Simulation summary

## SrIF [P4/nmm]
PBEsol ΔSCF results
Stokes shift energy of trivalent cerium: 0.15 eV
E$_{CBM}$ − E(Ce³⁺ 5d): 1.75 eV

## Sr(H$_2$PO$_2$)$_2$ (strontium hypophosphite) [C2/c]
PBEsol ΔSCF results
Stokes shift energy of trivalent cerium: 0.28 eV

## Y$_2$Si$_3$O$_3$N$_4$ melilite
PBEsol ΔSCF results
Stokes shift energy of trivalent cerium: 0.24 eV

## cubic perovskite CsCaF3 [Pm-3m]
PBEsol ΔSCF results
Stokes shift energy of trivalent cerium: 0.42 eV